Simulation summary

## IrHgSe$_{4}$ (P2/m)
r²SCAN results
remark: doubtful: it includes the strain energy of another functional's geometry
formation energy from the elements: -0.21 eV per atom

## Ti$_{3}$Co$_{5}$ (P4/mmm)
r²SCAN results
formation energy from the elements: -0.32 eV per atom